We ran r2SCAN on a rhombohedral Nb6Zr(32-51) slab (#148) and found that its surface formation energy is 2.24 J/m^2.
We ran r2SCAN on a cubic TaIrK2O6(100) slab (#225) and found that its surface formation energy is 1.04 J/m^2.
We ran r2SCAN on a rock-salt SnSe(100) slab (#225) and found that its surface formation energy is 0.19 J/m^2.
We ran r2SCAN on a trigonal Al4GaN5(11-20) slab (#156) and found that its surface formation energy is 2.38 J/m^2.
We ran PBEsol on the (110) surface of Cu5S2Cl3 (C2) (remark: perhaps lowered by a distortion) and found that its surface formation energy is 0.24 J/m^2.
We ran PBEsol on an orthorhombic Cu5Rb3Se5(130) slab (#20) (remark: perhaps lowered by a distortion) and found that its surface formation energy is 0.23 J/m^2.
We ran r2SCAN on the (10-11) surface of MgHf3N4 (P63/mmc) and found that its surface formation energy is 2.13 J/m^2.
We ran r²SCAN+rVV10 on a tetragonal PtBa4Sb2(112) slab (#122) and found that its surface formation energy is 0.59 J/m^2.
We ran r2SCAN on an orthorhombic VSi2(111) slab (#70) and found that its surface formation energy is 2.09 J/m^2.
We ran r2SCAN on a monoclinic VLiO3(100) slab (#14) (remark: perhaps lowered by a distortion) and found that its surface formation energy is 0.45 J/m^2.
We ran r²SCAN+rVV10 on an orthorhombic InSbSe(001) slab (#62) and found that its surface formation energy is 0.17 J/m^2.
We ran r2SCAN on the (10-10) surface of Na3Li3ZnO4 (P63mc) and found that its surface formation energy is 0.53 J/m^2.